At the PBEsol+DMFT level, monoclinic CoI3 (C2/m) (-1.6% axial strain in the [010] direction) shows a maximum dynamically screened moment of a d shell in the paramagnetic state of 0.000 μB and a max. d-shell μ_inst of 1.291 μB.

According to PBEsol+DMFT, rhombohedral NaLi2CrF6 (R-3) (in the NaLi2MoF6 lattice) has a maximum dynamically screened moment of a d shell in the paramagnetic state of 2.942 μB and a max. d-shell μ_inst of 3.022 μB.

At the PBEsol+DMFT level, monoclinic FeTi2Si2 (C2/m) shows a maximum dynamically screened moment of a d shell in the paramagnetic state of 0.197 μB, a max. d-shell μ_inst of 1.671 μB and a quasiparticle mass enhancement of 1.246.

At the PBEsol+DMFT level, MoMnIr2 (P4/mmm) shows a maximum dynamically screened moment of a d shell in the paramagnetic state of 1.149 μB, a max. d-shell μ_inst of 2.313 μB and a quasiparticle mass enhancement of 2.038.

At the PBEsol+DMFT level, monoclinic Ti3N2O (C2/m) (in the Ti3C2O lattice) shows a maximum dynamically screened moment of a d shell in the paramagnetic state of 0.149 μB, a max. d-shell μ_inst of 1.465 μB and a quasiparticle mass enhancement of 1.253.

According to PBEsol+DMFT, cubic Mo4Au3O12 (Im-3) (-2% (001) biaxial strain) has a maximum dynamically screened moment of a d shell in the paramagnetic state of 0.179 μB, a max. d-shell μ_inst of 1.650 μB and a quasiparticle mass enhancement of 1.189.

At the PBEsol+DMFT level, tetragonal W5Rh (P4/mmm) shows a maximum dynamically screened moment of a d shell in the paramagnetic state of 0.192 μB, a max. d-shell μ_inst of 1.282 μB and a quasiparticle mass enhancement of 1.082.

At the PBEsol+DMFT level, tetragonal Pd5GaP (P4/mmm) shows a maximum dynamically screened moment of a d shell in the paramagnetic state of 0.009 μB, a max. d-shell μ_inst of 0.753 μB and a quasiparticle mass enhancement of 1.033.

At the PBEsol+DMFT level, cubic RhGa (P213) shows a maximum dynamically screened moment of a d shell in the paramagnetic state of 0.064 μB, a max. d-shell μ_inst of 1.180 μB and a quasiparticle mass enhancement of 1.107.

At the PBEsol+DMFT level, hexagonal Cr3AlN2 (P63/mmc) shows a maximum dynamically screened moment of a d shell in the paramagnetic state of 2.624 μB and a max. d-shell μ_inst of 2.949 μB.

At the PBEsol+DMFT level, FeSi2 (Fm-3m) (+4.5% shear strain between [110] and [001]) shows a maximum dynamically screened moment of a d shell in the paramagnetic state of 0.294 μB, a max. d-shell μ_inst of 1.598 μB and a quasiparticle mass enhancement of 1.332.

At the PBEsol+DMFT level, orthorhombic PdCuAsSeS (Cmc21) shows a maximum dynamically screened moment of a d shell in the paramagnetic state of 0.050 μB, a max. d-shell μ_inst of 0.907 μB and a quasiparticle mass enhancement of 1.018.

At the PBEsol+DMFT level, rhombohedral Ag2MnWO6 (R3) shows a maximum dynamically screened moment of a d shell in the paramagnetic state of 2.955 μB and a max. d-shell μ_inst of 3.147 μB.

At the PBEsol+DMFT level, hexagonal V4ZnC2As (P-6m2) shows a maximum dynamically screened moment of a d shell in the paramagnetic state of 0.145 μB, a max. d-shell μ_inst of 1.814 μB and a quasiparticle mass enhancement of 1.217.

According to PBEsol+DMFT, Mg2Sc3MnS8 (R-3m) (at 2 GPa) has a maximum dynamically screened moment of a d shell in the paramagnetic state of 3.801 μB and a max. d-shell μ_inst of 3.943 μB.

At the PBEsol+DMFT level, monoclinic HgMnCl6 (C2/m) shows a maximum dynamically screened moment of a d shell in the paramagnetic state of 3.234 μB and a max. d-shell μ_inst of 3.445 μB.

At the PBEsol+DMFT level, hexagonal TiFe6Ge4Si2 (P6/mmm) shows a maximum dynamically screened moment of a d shell in the paramagnetic state of 0.867 μB, a max. d-shell μ_inst of 1.862 μB and a quasiparticle mass enhancement of 2.140.

At the PBEsol+DMFT level, tetragonal MnCo2Ni (I-4m2) shows a maximum dynamically screened moment of a d shell in the paramagnetic state of 3.117 μB and a max. d-shell μ_inst of 3.402 μB.

According to PBEsol+DMFT, shandite-type Ni3In2Se2 has a maximum dynamically screened moment of a d shell in the paramagnetic state of 0.074 μB, a max. d-shell μ_inst of 0.981 μB and a quasiparticle mass enhancement of 1.305.

According to PBEsol+DMFT, orthorhombic Ba2Pd3P3 (Immm) has a maximum dynamically screened moment of a d shell in the paramagnetic state of 0.019 μB, a max. d-shell μ_inst of 0.688 μB and a quasiparticle mass enhancement of 1.007.

According to PBEsol+DMFT, rhombohedral Co3PtCu3 (R3m) has a maximum dynamically screened moment of a d shell in the paramagnetic state of 1.257 μB, a max. d-shell μ_inst of 1.757 μB and a quasiparticle mass enhancement of 3.104.

At the PBEsol+DMFT level, WC-type niobium nitride (P-6m2) shows a maximum dynamically screened moment of a d shell in the paramagnetic state of 0.000 μB and a max. d-shell μ_inst of 1.568 μB.

According to PBEsol+DMFT, tetragonal Y3PdZn2 (P4/mmm) has a maximum dynamically screened moment of a d shell in the paramagnetic state of 0.007 μB, a max. d-shell μ_inst of 0.742 μB and a quasiparticle mass enhancement of 1.001.

According to PBEsol+DMFT, V5S2 (I4/mmm) has a maximum dynamically screened moment of a d shell in the paramagnetic state of 0.203 μB, a max. d-shell μ_inst of 1.885 μB and a quasiparticle mass enhancement of 1.286.